Computed values

ordered Mg0.25Hg0.25Zn0.5Te (space group P3m1)
functional: r2SCAN
calculated lowest direct band-gap energy E_dir: 0.911 eV

ordered Ba1.5Sr0.5SnS4 (space group C2)
functional: BEEF-vdW
V/N: 30.7 Å^3/atom

NaLiTeO4 (space group I-4), uniaxial strain ∥ [110]: +0.8%
functional: evGW0@r²SCAN
calculated energy gap: 6.80 eV

Ti3GaB (space group Pm-3m)
functional: rVV10
calculated energy gap: 0.00 eV